Calculated properties

Task: estimate the r2SCAN meta-GGA result for silver bismuth telluride (AgBiTe2) [R-3m] (temperature: 300, doping: 20).
Answer: two-signed thermoelectric power at T = 300 K 0 μV K⁻¹